| compound | symmetry | method | result |
|---|---|---|---|
| C16H20Cu2MgN2O22 | P-1 | r²SCAN+rVV10 | average Bader volume per N atom 7.2 Å³; average Bader volume per H atom 2.4 Å³; average Bader volume per Cu atom 9.9 Å³; average Bader volume per Mg atom 4.6 Å³; average Bader volume per C atom 8.2 Å³; average Bader volume per O atom 15.6 Å³ |
| KBe2B3O7 | Pmn21 | r²SCAN shifted to the HSE06 gap | n(0) 1.53; optical dielectric constant 2.35; 589 nm refractive index 1.54; zero-frequency electronic birefringence Δn(0) 0.034; Δn(589 nm) 0.035; Abbe's number 81 |